DFT results

LiAg2Br3 (space group Cmmm) / WC / lowest optical phonon at the zone centre (negative if imaginary) 23.32 cm⁻¹